Relaxed structures from a DFT study of Al(C2H5)(CH3O) adsorbed on Al-terminated D023-ZrAl3(110)

They can include metastable forms and reference structures, such as a clean host or a free molecule. Learned potentials proposed many of the starting structures, and made any amorphous part.

A slab (Al67C3H8OZr18), relaxed in rev-vdW-DF2 with the first 48 atoms held:
97
Lattice="12.1265 0 0 -0.2084 12.1247 0 0 0 27.5" pbc="T T F"
Al 6.063 0 6
Al 0.993 1.01 6
Al 8.05 2.021 6
Al 2.979 3.031 6
Al 10.036 4.042 6
Al 4.966 5.052 6
Al -0.104 6.062 6
Al 6.952 7.073 6
Al 1.882 8.083 6
Al 8.938 9.094 6
Al 3.869 10.104 6
Al 10.925 11.114 6
Al 3.529 0.505 7.417
Zr 10.662 1.439 7.417
Zr 5.437 2.602 7.417
Al 0.444 3.537 7.417
Al 7.502 4.546 7.417
Zr 2.508 5.481 7.417
Zr 9.41 6.644 7.417
Al 4.416 7.579 7.417
Al 11.474 8.588 7.417
Zr 6.481 9.523 7.417
Zr 1.256 10.685 7.417
Al 8.389 11.62 7.417
Al 6.063 0 8.834
Al 0.993 1.01 8.834
Al 8.05 2.021 8.834
Al 2.979 3.031 8.834
Al 10.036 4.042 8.834
Al 4.966 5.052 8.834
Al -0.104 6.062 8.834
Al 6.952 7.073 8.834
Al 1.882 8.083 8.834
Al 8.938 9.094 8.834
Al 3.869 10.104 8.834
Al 10.925 11.114 8.834
Zr 3.451 0.581 10.25
Al 10.584 1.516 10.25
Al 5.515 2.525 10.25
Zr 0.522 3.46 10.25
Zr 7.423 4.623 10.25
Al 2.43 5.558 10.25
Al 9.488 6.567 10.25
Zr 4.495 7.502 10.25
Zr 11.396 8.665 10.25
Al 6.403 9.599 10.25
Al 1.334 10.608 10.25
Zr 8.467 11.543 10.25
Al 6.067 0.001 11.58
Al 8.049 2.011 11.624
Al 10.03 4.042 11.574
Al -0.104 6.065 11.584
Al 1.88 8.081 11.585
Al 3.869 10.103 11.586
Al 1.003 1.023 11.717
Al 2.966 3.02 11.713
Al 4.989 5.068 11.739
Al 6.939 7.059 11.723
Al 8.95 9.108 11.724
Al 10.906 11.103 11.723
Zr 9.42 6.644 13.05
Zr 10.66 1.457 13.055
Zr 5.447 2.565 13.056
Zr 2.512 5.48 13.06
Zr 6.47 9.524 13.061
Zr 1.255 10.674 13.051
Al 7.477 4.575 13.328
Al 3.431 0.562 13.365
Al 0.503 3.486 13.377
Al 4.487 7.509 13.414
Al 11.407 8.656 13.421
Al 8.422 11.602 13.414
Al 10.087 4.066 14.213
Al -0.095 6.072 14.236
Al 1.884 8.079 14.238
Al 3.853 10.09 14.24
Al 5.801 12.075 14.215
Al 8.153 2.071 14.384
Al 0.994 1.027 14.545
Al 2.941 3.048 14.531
Al 8.942 9.116 14.549
Al 10.901 11.115 14.547
Al 4.981 5.034 14.581
Al 6.946 7.029 14.556
Al 5.712 2.337 15.857
O 7.556 2.239 16.162
H 9.29 2.067 17.295
C 8.331 2.605 17.318
H 8.523 3.691 17.317
H 3.828 1.755 17.487
C 4.825 2.212 17.627
H 4.075 4.273 17.765
H 7.776 2.331 18.225
H 5.39 1.5 18.256
C 4.68 3.563 18.352
H 5.655 4.046 18.525
H 4.192 3.457 19.335

A slab (Al67C3H8OZr18), relaxed in rev-vdW-DF2 with the first 48 atoms held:
97
Lattice="12.1265 0 0 -0.2084 12.1247 0 0 0 27.5" pbc="T T F"
Al 6.063 0 6
Al 0.993 1.01 6
Al 8.05 2.021 6
Al 2.979 3.031 6
Al 10.036 4.042 6
Al 4.966 5.052 6
Al -0.104 6.062 6
Al 6.952 7.073 6
Al 1.882 8.083 6
Al 8.938 9.094 6
Al 3.869 10.104 6
Al 10.925 11.114 6
Al 3.529 0.505 7.417
Zr 10.662 1.439 7.417
Zr 5.437 2.602 7.417
Al 0.444 3.537 7.417
Al 7.502 4.546 7.417
Zr 2.508 5.481 7.417
Zr 9.41 6.644 7.417
Al 4.416 7.579 7.417
Al 11.474 8.588 7.417
Zr 6.481 9.523 7.417
Zr 1.256 10.685 7.417
Al 8.389 11.62 7.417
Al 6.063 0 8.834
Al 0.993 1.01 8.834
Al 8.05 2.021 8.834
Al 2.979 3.031 8.834
Al 10.036 4.042 8.834
Al 4.966 5.052 8.834
Al -0.104 6.062 8.834
Al 6.952 7.073 8.834
Al 1.882 8.083 8.834
Al 8.938 9.094 8.834
Al 3.869 10.104 8.834
Al 10.925 11.114 8.834
Zr 3.451 0.581 10.25
Al 10.584 1.516 10.25
Al 5.515 2.525 10.25
Zr 0.522 3.46 10.25
Zr 7.423 4.623 10.25
Al 2.43 5.558 10.25
Al 9.488 6.567 10.25
Zr 4.495 7.502 10.25
Zr 11.396 8.665 10.25
Al 6.403 9.599 10.25
Al 1.334 10.608 10.25
Zr 8.467 11.543 10.25
Al 6.066 0 11.584
Al 8.048 2.019 11.585
Al 10.034 4.042 11.585
Al -0.103 6.067 11.575
Al 1.873 8.082 11.623
Al 3.869 10.098 11.574
Al 1.007 1.021 11.718
Al 2.969 3.017 11.713
Al 4.983 5.077 11.743
Al 6.939 7.06 11.722
Al 8.953 9.105 11.725
Al 10.914 11.096 11.724
Zr 10.65 1.44 13.052
Zr 5.435 2.606 13.061
Zr 2.473 5.489 13.057
Zr 9.413 6.632 13.061
Zr 6.48 9.533 13.05
Zr 1.274 10.682 13.056
Al 4.445 7.555 13.323
Al 3.476 0.561 13.376
Al 0.503 3.441 13.37
Al 7.431 4.617 13.409
Al 11.453 8.622 13.416
Al 8.458 11.554 13.422
Al 6.072 0.009 14.237
Al 8.046 2.023 14.239
Al 10.023 4.028 14.238
Al 11.983 6.009 14.207
Al 3.891 10.154 14.213
Al 1.925 8.18 14.384
Al 1.008 1.01 14.548
Al 2.998 2.99 14.531
Al 8.96 9.097 14.55
Al 10.926 11.092 14.549
Al 4.954 5.066 14.592
Al 6.909 7.065 14.557
Al 2.312 5.76 15.86
O 2.109 7.595 16.167
H 0.225 3.734 17.008
H 1.873 9.357 17.241
C 2.407 8.399 17.323
H 3.49 8.59 17.383
H 2.688 3.921 17.616
C 2.045 4.819 17.587
C 0.577 4.408 17.808
H 12.029 5.28 17.812
H 2.076 7.869 18.226
H 2.393 5.455 18.421
H 0.432 3.879 18.764

A slab (Al67C3H8OZr18), relaxed in rev-vdW-DF2 with the first 48 atoms held:
97
Lattice="12.1265 0 0 -0.2084 12.1247 0 0 0 27.5" pbc="T T F"
Al 6.063 0 6
Al 0.993 1.01 6
Al 8.05 2.021 6
Al 2.979 3.031 6
Al 10.036 4.042 6
Al 4.966 5.052 6
Al -0.104 6.062 6
Al 6.952 7.073 6
Al 1.882 8.083 6
Al 8.938 9.094 6
Al 3.869 10.104 6
Al 10.925 11.114 6
Al 3.529 0.505 7.417
Zr 10.662 1.439 7.417
Zr 5.437 2.602 7.417
Al 0.444 3.537 7.417
Al 7.502 4.546 7.417
Zr 2.508 5.481 7.417
Zr 9.41 6.644 7.417
Al 4.416 7.579 7.417
Al 11.474 8.588 7.417
Zr 6.481 9.523 7.417
Zr 1.256 10.685 7.417
Al 8.389 11.62 7.417
Al 6.063 0 8.834
Al 0.993 1.01 8.834
Al 8.05 2.021 8.834
Al 2.979 3.031 8.834
Al 10.036 4.042 8.834
Al 4.966 5.052 8.834
Al -0.104 6.062 8.834
Al 6.952 7.073 8.834
Al 1.882 8.083 8.834
Al 8.938 9.094 8.834
Al 3.869 10.104 8.834
Al 10.925 11.114 8.834
Zr 3.451 0.581 10.25
Al 10.584 1.516 10.25
Al 5.515 2.525 10.25
Zr 0.522 3.46 10.25
Zr 7.423 4.623 10.25
Al 2.43 5.558 10.25
Al 9.488 6.567 10.25
Zr 4.495 7.502 10.25
Zr 11.396 8.665 10.25
Al 6.403 9.599 10.25
Al 1.334 10.608 10.25
Zr 8.467 11.543 10.25
Al 6.068 0.001 11.582
Al 8.047 2.011 11.62
Al 10.028 4.043 11.571
Al -0.104 6.065 11.584
Al 1.881 8.082 11.585
Al 3.87 10.102 11.587
Al 1.002 1.021 11.71
Al 2.97 3.023 11.705
Al 4.993 5.069 11.744
Al 6.939 7.06 11.723
Al 8.95 9.108 11.725
Al 10.905 11.102 11.722
Zr 10.658 1.458 13.049
Zr 9.419 6.644 13.05
Zr 1.256 10.672 13.05
Zr 5.446 2.564 13.069
Zr 2.513 5.481 13.059
Zr 6.47 9.525 13.062
Al 7.475 4.577 13.329
Al 3.432 0.557 13.368
Al 0.505 3.484 13.383
Al 4.487 7.511 13.409
Al 11.407 8.656 13.42
Al 8.423 11.601 13.412
Al 10.09 4.068 14.206
Al -0.095 6.073 14.236
Al 1.884 8.079 14.239
Al 3.854 10.09 14.242
Al 5.802 12.08 14.221
Al 8.159 2.068 14.376
Al 0.985 1.02 14.525
Al 2.945 3.049 14.51
Al 8.943 9.116 14.549
Al 10.9 11.115 14.546
Al 4.977 5.044 14.595
Al 6.944 7.031 14.559
Al 5.752 2.383 15.879
O 7.598 2.253 16.158
H 9.382 2.123 17.215
H 3.099 1.16 17.281
C 8.401 2.613 17.297
H 8.542 3.706 17.331
H 2.932 2.921 17.41
C 4.985 2.198 17.701
C 3.465 2.046 17.824
H 5.486 1.326 18.162
H 7.897 2.279 18.214
H 5.323 3.073 18.288
H 3.136 1.946 18.872

A slab (Al67C3H8OZr18), relaxed in rev-vdW-DF2 with the first 48 atoms held:
97
Lattice="12.1265 0 0 -0.2084 12.1247 0 0 0 27.5" pbc="T T F"
Al 6.063 0 6
Al 0.993 1.01 6
Al 8.05 2.021 6
Al 2.979 3.031 6
Al 10.036 4.042 6
Al 4.966 5.052 6
Al -0.104 6.062 6
Al 6.952 7.073 6
Al 1.882 8.083 6
Al 8.938 9.094 6
Al 3.869 10.104 6
Al 10.925 11.114 6
Al 3.529 0.505 7.417
Zr 10.662 1.439 7.417
Zr 5.437 2.602 7.417
Al 0.444 3.537 7.417
Al 7.502 4.546 7.417
Zr 2.508 5.481 7.417
Zr 9.41 6.644 7.417
Al 4.416 7.579 7.417
Al 11.474 8.588 7.417
Zr 6.481 9.523 7.417
Zr 1.256 10.685 7.417
Al 8.389 11.62 7.417
Al 6.063 0 8.834
Al 0.993 1.01 8.834
Al 8.05 2.021 8.834
Al 2.979 3.031 8.834
Al 10.036 4.042 8.834
Al 4.966 5.052 8.834
Al -0.104 6.062 8.834
Al 6.952 7.073 8.834
Al 1.882 8.083 8.834
Al 8.938 9.094 8.834
Al 3.869 10.104 8.834
Al 10.925 11.114 8.834
Zr 3.451 0.581 10.25
Al 10.584 1.516 10.25
Al 5.515 2.525 10.25
Zr 0.522 3.46 10.25
Zr 7.423 4.623 10.25
Al 2.43 5.558 10.25
Al 9.488 6.567 10.25
Zr 4.495 7.502 10.25
Zr 11.396 8.665 10.25
Al 6.403 9.599 10.25
Al 1.334 10.608 10.25
Zr 8.467 11.543 10.25
Al 8.052 2.03 11.62
Al 10.031 4.041 11.582
Al 12.021 6.064 11.587
Al 1.883 8.085 11.585
Al 3.869 10.101 11.584
Al 5.863 12.123 11.571
Al 1.002 1.019 11.705
Al 2.971 3.021 11.71
Al 4.986 5.065 11.722
Al 6.941 7.058 11.725
Al 8.952 9.107 11.723
Al 10.898 11.098 11.744
Zr 5.441 2.583 13.049
Zr 2.509 5.495 13.05
Zr 6.471 9.522 13.05
Zr 10.653 1.477 13.069
Zr 9.421 6.642 13.062
Zr 1.252 10.685 13.059
Al 8.416 11.589 13.329
Al 3.468 0.557 13.383
Al 0.541 3.484 13.368
Al 7.468 4.566 13.412
Al 4.484 7.511 13.42
Al 11.404 8.655 13.408
Al 10.089 4.087 14.221
Al -0.09 6.077 14.242
Al 1.88 8.088 14.239
Al 3.859 10.094 14.236
Al 5.801 12.098 14.206
Al 7.94 1.974 14.375
Al 1.028 0.993 14.51
Al 2.988 3.022 14.524
Al 4.99 5.051 14.546
Al 6.948 7.051 14.55
Al 8.947 9.136 14.559
Al 10.914 11.122 14.595
Al 10.346 1.656 15.879
O 8.5 1.792 16.158
H 6.722 1.953 17.218
H 7.536 0.357 17.337
C 7.695 1.447 17.299
H 0.88 2.863 17.283
H 1.035 1.101 17.409
C 11.114 1.837 17.702
C 0.508 1.978 17.825
H 8.206 1.775 18.214
H 10.618 2.712 18.164
H 10.77 0.964 18.288
H 0.838 2.075 18.873

A slab (Al67C3H8OZr18), relaxed in rev-vdW-DF2 with the first 48 atoms held:
97
Lattice="12.1265 0 0 -0.2084 12.1247 0 0 0 27.5" pbc="T T F"
Al 6.063 0 6
Al 0.993 1.01 6
Al 8.05 2.021 6
Al 2.979 3.031 6
Al 10.036 4.042 6
Al 4.966 5.052 6
Al -0.104 6.062 6
Al 6.952 7.073 6
Al 1.882 8.083 6
Al 8.938 9.094 6
Al 3.869 10.104 6
Al 10.925 11.114 6
Al 3.529 0.505 7.417
Zr 10.662 1.439 7.417
Zr 5.437 2.602 7.417
Al 0.444 3.537 7.417
Al 7.502 4.546 7.417
Zr 2.508 5.481 7.417
Zr 9.41 6.644 7.417
Al 4.416 7.579 7.417
Al 11.474 8.588 7.417
Zr 6.481 9.523 7.417
Zr 1.256 10.685 7.417
Al 8.389 11.62 7.417
Al 6.063 0 8.834
Al 0.993 1.01 8.834
Al 8.05 2.021 8.834
Al 2.979 3.031 8.834
Al 10.036 4.042 8.834
Al 4.966 5.052 8.834
Al -0.104 6.062 8.834
Al 6.952 7.073 8.834
Al 1.882 8.083 8.834
Al 8.938 9.094 8.834
Al 3.869 10.104 8.834
Al 10.925 11.114 8.834
Zr 3.451 0.581 10.25
Al 10.584 1.516 10.25
Al 5.515 2.525 10.25
Zr 0.522 3.46 10.25
Zr 7.423 4.623 10.25
Al 2.43 5.558 10.25
Al 9.488 6.567 10.25
Zr 4.495 7.502 10.25
Zr 11.396 8.665 10.25
Al 6.403 9.599 10.25
Al 1.334 10.608 10.25
Zr 8.467 11.543 10.25
Al 6.057 0.001 11.574
Al 8.05 2.023 11.584
Al 10.034 4.04 11.585
Al -0.104 6.06 11.586
Al 1.887 8.084 11.575
Al 3.867 10.095 11.623
Al 1.018 1.028 11.743
Al 2.967 3.018 11.722
Al 4.977 5.067 11.725
Al 6.934 7.061 11.724
Al 8.949 9.107 11.718
Al 10.911 11.104 11.712
Zr 10.666 1.438 13.061
Zr 5.447 2.602 13.05
Zr 2.497 5.484 13.061
Zr 9.41 6.632 13.052
Zr 6.478 9.54 13.055
Zr 1.265 10.65 13.056
Al 3.505 0.533 13.324
Al 0.515 3.469 13.409
Al 7.434 4.614 13.422
Al 4.451 7.558 13.416
Al 11.377 8.646 13.372
Al 8.447 11.569 13.375
Al 6.113 0.023 14.213
Al 8.058 2.03 14.237
Al 10.038 4.038 14.239
Al 12.009 6.05 14.238
Al 1.83 8.043 14.208
Al 3.966 10.148 14.383
Al 4.969 5.073 14.55
Al 6.929 7.073 14.549
Al 8.937 9.109 14.547
Al 10.883 11.132 14.53
Al 1.006 1 14.593
Al 2.972 2.988 14.557
Al 1.539 10.498 15.857
O 3.377 10.323 16.164
H 0.13 8.1 17.329
H 5.113 10.077 17.28
C 4.17 10.641 17.323
H 4.392 11.72 17.347
C 0.656 10.213 17.61
H 11.738 10.569 17.564
C 0.685 8.734 18.04
H 1.712 8.337 18.086
H 3.613 10.36 18.227
H 1.146 10.845 18.374
H 0.232 8.58 19.034
